First-principles data

Mo3S4Se2 (space group Cm), free-standing 2D crystal, 2-layer stack | DFT-LDA (remark: doubtful) | E_vac − E_VBM 5.8 eV
BiBr3 (space group P-31m), free-standing 2D crystal, 2-layer stack | vdW-DF-cx | effective mass of electrons 0.47 m_e
half-Heusler LiCdAs, (110) slab, slab thickness = 11.2 Å | HSE06 hybrid DFT | EA 3.6 eV
InAlAsSb (space group R3m), (11-20) slab, slab thickness = 4.3 Å | DFT (PBE) | calculated smallest direct gap 1.640 eV
Al2In4P2As3Sb (space group P1) | DFT (PBE) | isotropic shear modulus μ (Hill approximation) 29.18 GPa | E_VRH 74.39 GPa | highest Gamma-point phonon wavenumber of the calculated cell 389.9 1/cm | Al6P2As3Sb–In6P2As3Sb mixing energy (Cm endmembers as reference) -1.338 meV atom⁻¹ | isotropic Poisson ratio (VRH) 0.275 | theoretical Vickers hardness (Hv, empirical model) 4.406 GPa
Th (space group Fm-3m), (110) surface, 5.3 Å film | r2SCAN meta-GGA | near-Fermi-level density of states (DOS, window half-width ≈ 0.2 eV) 1.835 states/eV per atom
CrVSe2Te2 (space group P-6m2), neutral V vacancy, 24-atom cell | rev-vdW-DF2 (remark: doubtful) | mean outward displacement of first-shell atoms from the defect site -0.009 angstrom | largest displacement magnitude among host-lattice atoms 0.046 angstrom
Heusler Co2MnGa (space group Fm-3m), Zn substituting for Ga, 1 in 8 | DFT (PBE) | substitution energy 0.9 eV
La8Te (space group P-62m), neutral La vacancy (12-fold site), 27-atom cell, Te-rich | DFT (PBE) (remark: doubtful: it includes the strain energy of another functional's geometry) | ΔEf 0.7 eV
wolframite-type MgWO4 (space group P2/c), (010) slab, slab thickness = 17.3 Å | r2SCAN meta-GGA | surface energy per unit area 0.7 J/m2
SbTaSe4 (space group Cm), sheet, 2 layers | PBE+D3(BJ) | mean nearest-neighbour (NN) spacing 2.619 angstrom | distance between the outermost atomic planes 9.641 angstrom | mean interlayer d-spacing 6.202 angstrom
BC2N (space group Pmm2), neutral carbon antisite on the boron site, supercell size: 32 atoms, reference: pure elements | DFT (PBEsol) | ΔEf 4.2 eV
WMoS2Se2 (space group P-6m2) | r2SCAN+D3(BJ) | enthalpy of formation -0.8 eV atom⁻¹
InGa3B2P6 (space group C2) | DFT (PBEsol) | calculated band gap 0.9 eV
hexagonal WSi2 | HSE06 hybrid DFT | calculated widest band gap in the vicinity of the Fermi level 0.504 eV | calculated energy gap between occupied and unoccupied states 0.504 eV; vs experiment: WSi2 (hexagonal, P6222): band gap = 0.4 eV (film, resistivity vs temperature)
Nb3Co8 (space group C2/m) | r2SCAN meta-GGA | calculated band gap 0.0 eV